Calculated properties

Calculations on the gas-phase dissociative electron attachment e⁻ + TiCpBr2 → TiCpBr + Br⁻ with CCSD(T)//ωB97X-D3(BJ) (remark: not checked against measurements; some of this molecule's thresholds have a large triples correction) yield a thermochemical threshold energy at 0 K of 0.60 eV.
Calculations on the gas-phase dissociative ionization e⁻ + Ge(hmds)(OH) → Ge(OH) + hmds⁺ (rearranged) + 2 e⁻ (hmds: bis(trimethylsilyl)amido) with ωB97M-V//ωB97X-D3(BJ) (remark: not checked against measurements) yield a thermochemical threshold energy at 0 K of 9.47 eV.